compound  symmetry  case  functional  remark  eQV_zz/h at the ⁵³Cr nucleus [MHz]
alpha-Al2O3  R-3c  Cr on Al's site, charge -2, spin 5/2, about C3 symmetry, nucleus: Cr with 3 O at 2.01 Å, part of the defect and with the most spin  r2SCAN on HSE06 geometries  not checked against measurements  -34.9
cubic boron nitride  -  chromium-for-boron substitution, charge -1, spin 2, about Cs symmetry, nucleus: Cr with 4 N at 1.84 to 1.87 Å, part of the defect and with the most spin  PBEsol on HSE06 geometries  not checked against measurements  -41.1
c-elemental silicon  -  complex of substitutional indium and a chromium interstitial, charge +1, spin 2, about Cs symmetry, nucleus: Cr with 9 Si at 2.52 to 2.85 Å and 1 In at 2.61 Å, part of the defect and with the most spin  PBEsol on HSE06 geometries  not checked against measurements  8.18